| compound | symmetry | theory | electronic density of states near the Fermi level (within about 0.4 eV) [states/eV per atom] |
|---|---|---|---|
| YZrN2 | #166 | GGA-PBEsol | 0.220 |